Computed values

1. cubic In₂O₃, molybdenum–oxygen complex (Mo_In–Oᵢ), charge 0, spin 1/2, on the In site with 6 O at a mean 2.19 Å, about C1 symmetry, nucleus: In with 6 O at 2.12 to 2.22 Å, 3.32 Å from the atom with the most spin: PBEsol on HSE06 geometries (remark: the isotropic part lacks core polarization) isotropic ¹¹⁵In hyperfine coupling a 117 MHz, axial ¹¹⁵In hyperfine coupling b (A∥ = a + 2b) 1.91 MHz